Computed values

DFT-PBEsol predicts that C in an interstitial position ($\mathrm{C_{i}}$) in zinc blende InP (charge state +2) (remark: from a small supercell, whose images affect the defect strongly) has a d(C–P) to the closest P atom of 1.61 Å, a C–P stretching force constant for the nearest P atom of 39.8 eV/Å², a d(C–In) to the closest In atom of 2.26 Å, a C–In stretching force constant for the nearest In atom of 6.9 eV/Å², an interatomic distance r between C and its 2nd–4th closest In atoms of 3.08 Å and a k$_{stretch}$(C–In) for the 2nd–4th closest In atoms to C of -0.2 eV/Å².